Formula, Case, Theory, Remark, ⁶⁷Zn quadrupole coupling C_Q (eQV_zz/h) [MHz]
amorphous InGaZnO4 (cooled at 3 K/ps), "Zn atom (bonded to 4 O at 1.85 to 2.08 Å), defect-free, quenched sample 5", HSE06 on r2SCAN geometries, such values missed their lab check; a learned potential made the glass, -28.7